Calculated properties

Crystal & Symmetry & Theory & Remark & ΔE_f [eV per atom] & experimental value \\
\hline
tetragonal BaSrCaFeO6 & P4/nmm & r2SCAN & - & -2.38 & - \\
monoclinic SnPt2MoSe8 & P2/m & LDA & doubtful: it includes the strain energy of another functional's geometry & -0.31 & - \\
tetragonal SmIn2O4Cl & P4/mmm & r2SCAN & - & -1.99 & - \\
tetragonal TiNbCd8 & P4/m & HSE06 & doubtful: it includes the strain energy of another functional's geometry & 0.17 & - \\
trigonal RbTlZn2P2 & P-3m1 & r2SCAN & - & -0.35 & - \\
hexagonal Y3Ni2AuAl3 & P-62m & OFR2 & doubtful: it includes the strain energy of another functional's geometry & -0.65 & - \\
tetragonal HfZrNb2Ga2 & P4/nmm & MS2 & doubtful: it includes the strain energy of another functional's geometry & -0.46 & - \\
tetragonal ErSb2O4Cl & P4/mmm & r2SCAN & - & -2.14 & - \\
orthorhombic Hf3Nb2Pt & Cmmm & PBEsol & - & -0.33 & - \\
monoclinic AuBiTe & C2/c & r2SCAN+SOC & doubtful: it includes the strain energy of another functional's geometry & -0.10 & - \\
monoclinic HfCu5Au4 & C2/m & AM05 & doubtful: it includes the strain energy of another functional's geometry & -0.14 & - \\
orthorhombic AgCu2MnSe4 & Ama2 & r2SCAN & - & -0.30 & - \\
Ru6HfGe4 & P-6m2 & r2SCAN & - & -0.23 & - \\
Hf2NbSe3Te3 & P3m1 & r2SCAN+rVV10 & - & -1.05 & - \\
trigonal Co3In2 & P-3m1 & PBEsol & - & 0.19 & - \\
tetragonal MnRhPt6 & I4/mmm & PBEsol & - & -0.17 & - \\
BeCu2PbSe4 & Aem2 & PBEsol & - & -0.31 & - \\
tetragonal Zr3Ir2Cu & P4/mmm & MS0 & doubtful: it includes the strain energy of another functional's geometry & -0.62 & - \\
zincblende zinc sulfide & F-43m & LAK & doubtful: it includes the strain energy of another functional's geometry & -1.12 & formation enthalpy -205.2 kJ/mol (cubic, 298 K) \\
tetragonal CoPd4Al5 & P4/mmm & PBEsol & - & -0.82 & - \\
hexagonal HfFeAs & P-62m & MS1 & not the ground state; doubtful & -0.77 & - \\
tetragonal ScAgGe2 & P4/nmm & r2SCAN & - & -0.34 & - \\
orthorhombic LaPdInGa2 & Imm2 & BEEF-vdW & - & -0.63 & - \\
monoclinic Sr2GaSiP & P21/m & LDA & doubtful: it includes the strain energy of another functional's geometry & -0.71 & - \\